Formula & Space group & Case & Functional & Remark & Result \\
\hline
gaseous WO2(NMe2) & - & name: (dimethylamido)dioxotungsten & ωB97M-V without VV10//ωB97X-D3(BJ) & - & dipole moment 5.75 D \\
tetragonal (P42/nmc) HfO2 with Mg on 3.12% of the cation sites and compensating vacancies on 1.56% of the O sites & - & clamped to the polar phase's (111) plane at 0% biaxial strain, in its own lowest orientation, one quasi-random Hf31MgO63 cell & DFT (PBEsol) & the same calculation in r2SCAN+rVV10 missed its lab check; the tetragonal cell is distorted, and is tetragonal only on average & mean static permittivity (at fixed strain) 32.4; static permittivity normal to the film (at fixed strain, with its fourfold axis at about 55° to the film's normal) 33.7; lowest principal static permittivity (at fixed strain) 24.1; middle principal static permittivity (at fixed strain) 33.1; highest principal static permittivity (at fixed strain) 39.9 \\
gaseous RuFCl3 & - & name: trichlorofluororuthenium & ωB97M-V//ωB97X-D3(BJ) & a ground state's spin is unsure & change in the cation's energy on relaxing from the neutral's geometry -0.12 eV; change in the anion's energy on relaxing from the neutral's geometry -1.46 eV \\
gaseous Ni(CO)4⁻ & - & doublet, anion of: tetracarbonylnickel & ωB97X-D3(BJ) & the ion is at best metastable & Hirshfeld charge on the Ni atom -0.15 e; least positive Hirshfeld charge on one carbonyl ligand -0.33 e; most positive Hirshfeld charge on one carbonyl ligand -0.17 e; Hirshfeld spin population on the Ni atom 0.04; lowest Hirshfeld spin population on one carbonyl ligand 0.14; highest Hirshfeld spin population on one carbonyl ligand 0.52 \\
tetragonal zirconium silicate & I4_1/amd & Zn incorporated on the Zr sublattice & r2SCAN with HSE06 band edges + a polaron self-interaction correction & a charge may not be stable & zero phonon line (electron capture at charge -1) 4.96 eV; relaxation energy (electron capture at charge -1) 1.13 eV; mean phonon energy (electron capture at charge -1) 73 meV; lower bound on the Huang Rhys factor (electron capture at charge -1) 15.5; classical barrier to nonradiative capture (electron capture at charge -1) 3.23 eV; emission width at 300 K (electron capture at charge -1) 0.72 eV \\
HfO2 (polar orthorhombic, Pca2_1) co-doped with La on 3.12% and Gd on 3.12% of cation sites, with charge-compensating vacancies on 1.56% of the O sublattice & - & zero pressure, single Hf30LaGdO63 SQS realization, uniform (no nucleation or domain walls) switching through the tetragonal phase & r2SCAN+rVV10 & not checked against measurements; the tetragonal structure is distorted & switching barrier 68.4 meV per formula unit; energy of the reversed state relative to the start, with the dopants left in place 33.7 meV per formula unit; spontaneous polarization (half the charge switched along c) 48.8 μC/cm² \\
gaseous GaCl2(OtBu) & - & name: (tert-butoxo)dichlorogallium & ωB97M-V//ωB97X-D3(BJ) & - & change in the cation's energy on relaxing from the neutral's geometry -0.79 eV; change in the anion's energy on relaxing from the neutral's geometry -1.44 eV \\
Ru2Al3 & I4/mmm & jump of one host Al atom into a neighboring Al vacancy, 2.77 Å jump with fractional vector 0, 0, -0.19, from the 2a Al site to the 4e Al site & LAK + a wind-force scattering model & the same calculation in r2SCAN missed its lab check; its sign is often wrong in transition metals & electron-wind coefficient K, the wind's effective charge times the resistivity (negative if pushed along the electron flow) (current along the jump) -105 μΩ cm \\
bare Cu(111) & - & tetrakis(dimethylamido)hafnium adsorbed on a full inhibitor layer of pyridine (bound by pyridine → C5H4N* + ½ H2; 4.7 per nm²), 1.48 nm² cell, gas at 10 Pa & transition-state theory on optB88-vdW//r2SCAN+rVV10 & not checked against measurements; with estimated vibrations & log10 of the equilibrium fractional coverage by the intact molecule, ignoring reactions (250 °C) -8.2 \\
quartz (silica) & P3_221 & N incorporated on the O sublattice, net magnetization 2 μB (q = +1), 1 μB (q = 0) & HSE06 hybrid DFT & such barriers missed their lab check, and real ones can be far lower & classical capture barrier from the configuration-coordinate curves (hole capture at charge 0) 0.00 eV; Marcus capture barrier (hole capture at charge 0) 0.00 eV \\
Si & Fd-3m & Frank partial of vacancy type, Burgers vector 1/3⟨111⟩, line along ⟨110⟩, fault plane (111), lowest core structure found, dipole array with cores 16 Å apart & HSE06 on r2SCAN geometries & not checked against measurements; a split core, whose energy depends on the cell & line energy (core, elastic and stacking fault parts, mean of two unlike cores) 0.996 eV/Å \\
β-Si3N4(0001) with 6.0 × 10^14 cm⁻² NH2 and 6.0 × 10^14 cm⁻² NH & - & etch step (*N)2SiF2 + FNO(g) → (*N)SiF3 + *N(NO) (FNO breaking the Si-N back bond; once the site has reacted with 1 HF; the site also has a dative bond to *NH2), 1.50 nm² supercell & rev-vdW-DF2//r2SCAN+rVV10 & not checked against measurements & adsorption energy before reaction (negative if bound) -0.41 eV; reaction energy (from the separated reactants to the product) -0.53 eV \\
F dopant at the O site of amorphous Ga-Zn-O with cation ratio Ga:Zn = 5:1 & - & charge: +1, species: fluoride, F neighbors: Ga 1.91 Å, Ga 1.96 Å & r2SCAN meta-GGA & a learned potential made the glass & highest harmonic wavenumber of the defect's atoms, with the host held 456 cm-1; Bader charge of that F -0.80 e \\
gallium nitride & - & P–vacancy defect pair (P(N)–V(N)), charge -1, atom: P with 4 Ga at 2.22 to 2.29 Å, part of the defect & r2SCAN meta-GGA & - & Bader charge of P (ground state) -1.04 e \\
an isolated pair of neutral B and Lu atoms & - & lowest electronic state found, spin-unrestricted & scalar-relativistic r2SCAN & - & net number of unpaired spins (0.45 Å apart) 0.00; net number of unpaired spins (0.5 Å apart) 0.00; net number of unpaired spins (0.6 Å apart) 0.00; net number of unpaired spins (0.7 Å apart) 0.00; net number of unpaired spins (0.8 Å apart) 0.00; net number of unpaired spins (0.9 Å apart) 0.00 \\
O vacancy with added H and F near the a-Al2O3/a-InGaZnO4 interface & - & depth in a-InGaZnO4 = 6.4 Å, relative to interface 1 & HISS & one site in one model; the defect moves or rebonds away from this site; a lower structure may be missing; not checked against measurements & binding energy (positive if bound) relative to a free H atom and a free F atom (charge +2 before and after) 7.04 eV; binding energy (positive if bound) relative to a free H atom and a free F atom (Fermi level at the VBM of amorphous InGaZnO4) 7.04 eV; binding energy (positive if bound) relative to a free H atom and a free F atom (Fermi level at mid-gap of amorphous InGaZnO4) 7.04 eV \\
extra H atom at an interstitial site near the amorphous Al2O3/amorphous InGaZn4O7 interface & - & 1.7 Å from interface 2 in a-InGaZn4O7, bonded to 1 O for q = +1 and to 2 Zn for q = -1 & TASK & one site in one model; shallow levels aren't counted; its depth differs with its charge & stable charge across the gap of amorphous InGaZn4O7 1 e \\
(0001) surface of ruthenium carrying 4.0 F per nm² on the terrace & - & etch step *RuO2F + *F → RuO2F2(g) (the Ru is an adatom, and takes F from the terrace), 1.01 nm² supercell & RPBE//r2SCAN+rVV10 & not checked against measurements; a higher saddle may lie on the way; a structure isn't fully relaxed; the path was followed in a higher electronic state & activation barrier 0.56 eV; reverse barrier (from the adsorbed products) 0.17 eV \\
ferroelectric lithium tantalate & R3c & Zn incorporated on the Li sublattice & DD-RSH-CAM & - & distance from the Zn atom to its nearest neighbour, O (charge +1) 2.01 Å; displacement of the Zn atom from the lattice site (charge +1) 0.02 Å; distance from the Zn atom to its nearest neighbour, O (charge 0) 1.98 Å; displacement of the Zn atom from the lattice site (charge 0) 0.06 Å \\
gaseous Ti(NEtMe)⁺ & - & triplet, rearranged, cation of: (ethylmethylamido)titanium & PBE0-D3(BJ)//ωB97X-D3(BJ) & the singlet is spin-contaminated, so the true gap is probably about twice this & electronic energy of the singlet relative to the triplet 0.40 eV \\
3C-silicon carbide & F-43m & Ru incorporated on the C sublattice & DD-RSH-CAM & less sure for a partly filled d or f shell; a charge may not be stable & transition level above valence band (+2/+1) 0.82 eV; transition level below conduction band (+2/+1) 1.62 eV; transition level above valence band (+1/0) 0.95 eV; transition level below conduction band (+1/0) 1.49 eV \\
dissociation of adsorbed cyclo[CH(SiCl)CHCHCHCH] into cyclo[CH(Si)CHCHCHCH]* and Cl* on Co/Si-terminated CoSi2(110) & - & - & r2SCAN+rVV10//rev-vdW-DF2 & the same calculation in rev-vdW-DF2 missed its lab check & activation barrier from the adsorbed reactant 0.76 eV \\
the gas-phase reaction [InI]2 → 2 InI & - & - & CCSD(T)//PBE0-D3(BJ) & - & dissociation enthalpy at 298 K 80.3 kJ/mol \\
an isolated pair of neutral Ne and As atoms & - & lowest electronic state found, relative to the separate atoms & scalar-relativistic ωB97M-V & not checked against measurements & interaction energy (0.15 Å apart) 10970.9 eV; interaction energy (0.2 Å apart) 6330.9 eV; interaction energy (0.25 Å apart) 4052.3 eV; interaction energy (0.3 Å apart) 2663.4 eV; interaction energy (0.35 Å apart) 1806.0 eV; interaction energy (0.4 Å apart) 1263.6 eV \\
C54 TiSi2(001) roughened by a half-monolayer strip of its own atoms between two straight steps & - & steps about 12.4 Å apart, 118 Å² surface cell, with a the shortest axis and c the longest & r2SCAN meta-GGA & not checked against measurements; the bare face reconstructs in this cell & fraction of reflected electrons that keep their in-plane wavevector 0.33; fraction of electrons reflected into another band 0.43 \\
gaseous SnH(NH2)3⁻ & - & doublet, anion of: triamidohydridotin & ωB97X-D3(BJ) & the ion is at best metastable & highest Hirshfeld spin population on one amido ligand 0.24 \\
amorphous In-Zn-O with In:Zn = 1:3 & - & Zn atom (bonded to 5 O; 3.60 Å from the defect) at an O vacancy holding one H (charge +1; as H on metal; the missing O was bonded to 1 In and 3 Zn; nearest metals Zn at 1.9 Å, In at 2.1 Å, Zn at 2.3 Å, Zn at 2.8 Å and Zn at 3.2 Å) & LAK on r2SCAN geometries & such values missed their lab check; a learned potential made the glass & quadrupole coupling C_Q of ⁶⁷Zn 13.3 MHz \\
gaseous tetramethoxohafnium (Hf(OMe)4) & - & Hf atom (bonded to 4 O), in the isolated-molecule limit & r2SCAN ΔSCF on r2SCAN+rVV10 geometries & its lab check passed, but lacked some of these elements; its calibration, in a metal, may not carry over; less sure for a transition metal in a compound & core-level Hf 4f7/2 binding energy (from the vacuum level, calibrated to one measured line) 21.53 eV \\
amorphous Ga-Zn oxide (Ga:Zn = 1:1) & - & O atom (bonded to 1 Ga and 2 Zn; 3.23 Å from the defect) at interstitial H (charge +1; as a hydroxyl; nearest metals Ga at 2.3 Å, Zn at 2.3 Å, Ga at 2.4 Å, Ga at 2.6 Å and Zn at 2.8 Å) & LAK on r2SCAN geometries & such values missed their lab check; a learned potential made the glass & quadrupole coupling C_Q of ¹⁷O 4.67 MHz \\
the gas-phase reaction LaCp2(NEtMe) → LaCp2 + NEtMe & - & - & a collision-limit estimate on r2SCAN-D4//PBE0-D3(BJ) & not checked against measurements & log10 of an upper bound on the high-pressure rate constant in s⁻¹ (200 °C) -15.5; log10 of an upper bound on the high-pressure rate constant in s⁻¹ (300 °C) -9.4; log10 of an upper bound on the high-pressure rate constant in s⁻¹ (400 °C) -5.2 \\
amorphous phase of InGaZnO4 (3 K/ps quench) & - & Ga atom (neighbours O at 1.81, 1.88 and 1.93 Å; H at 1.53 Å; nearest metal Zn at 2.77 Å; 1.53 Å from the defect) at an O vacancy holding two H (charge 0; as two H on metals; the missing O was bonded to 2 In and 1 Zn; nearest metals In at 2.0 Å, In at 2.1 Å, Zn at 2.2 Å, Ga at 2.9 Å and Zn at 3.3 Å) & LAK ΔSCF on r2SCAN geometries & not checked against measurements; a learned potential made the glass & core-level Ga 2p binding-energy shift (relative to its element's mean in the defect-free film) -0.02 eV \\
bare bixbyite In2O3(111) & - & reaction In(Me2amd)3* + 3 H* (on O) → In vacancy holding 3 H + In(Me2amd)3(g) (Me2amd = N,N'-dimethylacetamidinate) at a top In atom (originally bonded to 5 O), 1.78 nm² cell & HSE06-D3(BJ)//r2SCAN+rVV10 & not checked against measurements; a state may be metastable & desorption energy of the etch product 3.35 eV \\